Calculations on MoAl2 (Cmmm) with LDA yield a density of states within about 0.2 eV of the Fermi energy of 0.679 states/eV per atom. With rev-vdW-DF2, we obtain for Cu2As (P4/nmm) (remark: doubtful: it includes the strain energy of another functional's geometry) an E_f of 0.03 eV per atom. With PET-OMat-S (machine-learned potential), we obtain for ScInN2 (C2/m) (remark: without LO-TO splitting) a highest phonon wavenumber at q = 0 (without LO–TO splitting) of 564 cm^-1. Calculations on Fe3Ni2 (C2/m) with HSE yield a magnetic moment of 2.11 μB per atom. In the lab, Fe0.6Ni0.4 (alloy, Fm-3m) shows a saturation moment per atom of 1.82 μB. Calculations on hexagonal close-packed ruthenium metal (-1.5% [11-20] uniaxial strain) with EAM (force field) yield a strain energy of 4.436 meV per atom and a uniaxial tensile stress (negative in compression) of -6.825 GPa. With PET-OMat-S (machine-learned potential), we obtain for Hg2ZnSeTe2 (Cm) (remark: without LO-TO splitting) a highest phonon wavenumber at q = 0 (without LO–TO splitting) of 191 cm^-1. Calculations on TiAsPO6F2 (P3m1) with HSE06+D3 yield a frequency of the highest optical mode at Γ in the computed cell of 1132 cm^-1. Calculations on PbCd3SSe3 (Pmm2) with PET-OMat-S (machine-learned potential) yield a lowest optical-branch frequency at the BZ center (negative for an imaginary mode) of 11.02 cm^-1.